First-principles data

According to ωB97M-V//ωB97X-D3(BJ), the gas-phase dissociative ionization e⁻ + YCl2(SMe) → YCl(SMe) + Cl⁺ + 2 e⁻ (remark: not checked against measurements) has a 0 K thermochemical threshold energy of 18.42 eV.
At the ωB97M-V//ωB97X-D3(BJ) level, the electron-attachment-induced cleavage of vapor-phase WF₅ into neutral WF₄ and the atomic fluorine anion (remark: not checked against measurements) shows a 0 K thermochemical threshold energy of 1.25 eV.
According to ωB97M-V//ωB97X-D3(BJ), dissociative electron attachment to gas-phase ZrFCl yielding ZrCl⁻ + F (remark: not checked against measurements) has a 0 K thermochemical threshold energy of 5.70 eV.
At the PBE0-D3(BJ)//ωB97X-D3(BJ) level, the gas-phase ion-pair formation e⁻ + Ru(CO)3(NMe3) → Ru(CO)2(NMe3)⁻ + CO⁺ + e⁻ (remark: not checked against measurements) shows a 0 K thermochemical threshold energy of 15.20 eV.
At the r2SCAN-D4//ωB97X-D3(BJ) level, the Hf(NH₂) + Cl⁺ + 2e⁻ channel in the electron ionization of gas-phase HfCl(NH₂) (remark: not checked against measurements; the spin-orbit correction may lower a closed shell slightly too much) shows a 0 K thermochemical threshold energy of 18.34 eV.
According to PBE0-D3(BJ)//ωB97X-D3(BJ), the gas-phase dissociative electron attachment e⁻ + HfCl3(OiPr) → HfCl3⁻ + OiPr (remark: not checked against measurements) has a 0 K thermochemical threshold energy of 4.11 eV.
According to B2GP-PLYP-D3(BJ)//ωB97X-D3(BJ), dissociative ionization of gaseous MoBr by electron impact to give Mo + Br⁺ + 2 e⁻ (remark: not checked against measurements; includes a large, rough spin-orbit shift) has a 0 K thermochemical threshold energy of 14.99 eV.
According to ωB97M-V//ωB97X-D3(BJ), the gas-phase dissociative ionization e⁻ + HfCl3(NCO) → HfCl3⁺ + NCO + 2 e⁻ (remark: not checked against measurements) has a 0 K thermochemical threshold energy of 13.20 eV.
At the PBE0-D3(BJ)//ωB97X-D3(BJ) level, the reaction InOI(g) + e⁻ → InO⁺(g, loosely bound complex) + I⁻(g) + e⁻ (remark: not checked against measurements) shows a 0 K thermochemical threshold energy of 8.07 eV.
At the ωB97M-V//ωB97X-D3(BJ) level, the gas-phase ion-pair formation e⁻ + Bi(OMe)2 → Bi(OMe)⁻ + OCH3⁺ (rearranged) + e⁻ (remark: not checked against measurements) shows a 0 K thermochemical threshold energy of 8.02 eV.
At the PBE0-D3(BJ)//ωB97X-D3(BJ) level, the gas-phase dissociative ionization e⁻ + NEt → H2CN⁺ (rearranged) + CH3 + 2 e⁻ (parent molecule: ethylnitrene) (remark: not checked against measurements) shows a 0 K thermochemical threshold energy of 8.67 eV.
According to B2GP-PLYP-D3(BJ)//ωB97X-D3(BJ), the gas-phase dissociative ionization e⁻ + GeMe2(CF3) → GeMe2⁺ + CF3 + 2 e⁻ (remark: not checked against measurements) has a 0 K thermochemical threshold energy of 9.92 eV.
At the r2SCAN-D4//ωB97X-D3(BJ) level, the gas-phase dissociative ionization e⁻ + BF3(thf) → BF2(thf) + F⁺ + 2 e⁻ (thf: tetrahydrofuran) (remark: not checked against measurements) shows a 0 K thermochemical threshold energy of 24.77 eV.
At the B2GP-PLYP-D3(BJ)//ωB97X-D3(BJ) level, the gas-phase dissociative ionization e⁻ + GeMeBr2 → GeBr2⁺ + CH3 + 2 e⁻ (remark: not checked against measurements) shows a 0 K thermochemical threshold energy of 10.87 eV.
At the PBE0-D3(BJ)//ωB97X-D3(BJ) level, the gas-phase ion-pair formation e⁻ + CuCl(CO) → Cu(CO)⁺ + Cl⁻ + e⁻ (remark: not checked against measurements) shows a 0 K thermochemical threshold energy of 8.13 eV.
According to PBE0-D3(BJ)//ωB97X-D3(BJ), the gas-phase dissociative electron attachment e⁻ + SiF3(hfac) → SiF3⁻ + hfac (hfac: hexafluoroacetylacetonato) (remark: not checked against measurements) has a 0 K thermochemical threshold energy of 2.16 eV.
According to B2GP-PLYP-D3(BJ)//ωB97X-D3(BJ), the gas-phase dissociative electron attachment e⁻ + HfMe4 → HfMe3⁻ + CH3 (remark: not checked against measurements) has a 0 K thermochemical threshold energy of 2.97 eV.
At the ωB97M-V//ωB97X-D3(BJ) level, the BCl₂(PH₃) + Cl⁺ + 2e⁻ channel in the electron ionization of gas-phase BCl₃(PH₃) (remark: not checked against measurements) shows a 0 K thermochemical threshold energy of 17.48 eV.
According to ωB97M-V//ωB97X-D3(BJ), the gas-phase dissociative electron attachment e⁻ + TiCl3(OEt) → TiCl2(OEt)⁻ + Cl (remark: not checked against measurements) has a 0 K thermochemical threshold energy of 2.42 eV.
According to PBE0-D3(BJ)//ωB97X-D3(BJ), the gas-phase dissociative electron attachment e⁻ + BCl(NH3) → B(NH3)⁻ (as loosely held pieces) + Cl (remark: not checked against measurements) has a 0 K thermochemical threshold energy of 1.44 eV.
According to B2GP-PLYP-D3(BJ)//ωB97X-D3(BJ), the gas-phase dissociative ionization e⁻ + AsH2(NHtBu) → AsH(NHtBu)⁺ + H + 2 e⁻ (remark: not checked against measurements) has a 0 K thermochemical threshold energy of 9.40 eV.
At the CCSD(T)//ωB97X-D3(BJ) level, the gas-phase dissociative ionization e⁻ + TiF2(NMe2) → TiF2 + NMe2⁺ + 2 e⁻ (remark: not checked against measurements; a ground state's spin is unsure; the ion is taken intact, though it has a lower isomer) shows a 0 K thermochemical threshold energy of 12.86 eV.
According to PBE0-D3(BJ)//ωB97X-D3(BJ), the SF₃ + Br⁺ + 2e⁻ channel in the electron ionization of gas-phase SF₃Br (remark: not checked against measurements) has a 0 K thermochemical threshold energy of 13.54 eV.
According to r2SCAN-D4//ωB97X-D3(BJ), the gas-phase ion-pair formation e⁻ + NiCl2(NCMe) → NiCl2⁻ + MeCN⁺ + e⁻ (NCMe: acetonitrile) (remark: not checked against measurements) has a 0 K thermochemical threshold energy of 9.98 eV.